Simulation summary

Calculations on HCl adsorbate on delta-Ni2Si(100) indexed with b < a < c, Ni termination, precovered with PF3 at 2.9 nm⁻² (1.05 nm² cell) with rev-vdW-DF2 (remark: this method missed its lab check on clean surfaces; an adsorbed state may be short-lived) yield a change in adsorption energy from the clean surface (positive if weaker) of -0.03 eV.